Computed values

r2SCAN run on B20 RhSi (space group P213) finished: centroid of the occupied rhodium d states = -3.54 eV